First-principles data

When Zr₄PdAg in No. 65 is calculated with LDA, the mean density of states in a window of roughly ±0.2 eV centred on E_F is 0.551 states/eV per atom.

We ran PBEsol on CaZnAgIn in F-43m and found that its ΔE_f is -0.3 eV atom⁻¹.

We ran PBEsol on NbMo in No. 12 and found that its intrinsic resistivity at 300 K is 6 micro-ohm cm.

When Ag₂Sb₂O₇ in No. 12 is calculated with r2SCAN+rVV10, the V/N is 14 Å3/atom.